{"compound": "AuK₃Te", "space_group": "Pnma, #62", "method": "r²SCAN", "calculated smallest valence-to-conduction band separation at the same k-point [eV]": 2.08}
{"compound": "AgBa", "space_group": "Pnma, #62", "system": "(101) slab", "method": "r2SCAN+rVV10", "γ_surf [J/m^2]": 0.56}
{"compound": "Al₃AgSr₂", "space_group": "Cm, #8", "method": "r²SCAN", "r2SCAN plasma frequency [eV]": 3.52, "r2SCAN resistivity of a square wire of width 8 nm at room temperature [micro-ohm cm]": 47.7, "Ziman resistivity ρ_e-ph at T = 77 K [micro-ohm cm]": 8.02, "τ_Drude (300 K, r2SCAN) [fs]": 8.1, "r2SCAN phonon-limited TCR at room temperature [% per K]": 0.361, "resistivity anisotropy ρ_max/ρ_min (r2SCAN)": 2.82}
{"compound": "ZrPdGe", "space_group": "Pnma", "system": "(101) surface", "method": "r²SCAN", "work function φ [eV]": 3.76}
{"compound": "Hf₃Te", "space_group": "I-4, #82", "method": "r2SCAN, from the Fermi surface", "directionally averaged Drude plasma energy [eV]": 1.47}
{"compound": "Al₄Ag", "space_group": "R-3m, #166", "method": "r²SCAN", "current spin polarization (I_maj − I_min)/(I_maj + I_min) [%]": 0.00, "minimum plasma frequency over all directions [eV]": 8.20, "free-carrier plasma frequency along the direction where it is highest [eV]": 8.47, "ρλ figure of merit [10⁻¹⁶ Ω m²]": 9.1, "ρλ figure of merit along the optimum axis [10⁻¹⁶ Ω m²]": 8.6, "resistivity scaling figure of merit ρ_0 × λ (worst axis) [10⁻¹⁶ Ω m²]": 9.3}
{"compound": "AlSc₃O₆", "space_group": "R-3, #148", "method": "HSE06", "atomic volume [Å3/atom]": 10.9}
{"compound": "Cu₃Nd₃Sb₄", "space_group": "I-43d, #220", "system": "gap: HSE06, wavelength: 589, thickness: 500", "method": "r2SCAN with independent particles and HSE06's gap", "spread in the absorption edge across light polarizations [eV]": 0.00, "optical absorption coefficient α at 589 nm [per μm]": 60.33, "photovoltaic efficiency limit for an absorber thickness of 500 nm [%]": 10.4, "electronic contribution to the relative permittivity at the independent-particle level": 21.93}